* BaBi2O4 in C2/m, +1.2% biaxial strain in the (100) plane: HSE06+D3(BJ) theoretical direct band gap 3.680 eV, E(ε) − E(0) 1.380 meV atom⁻¹, mean biaxial stress (tension positive) 0.996 GPa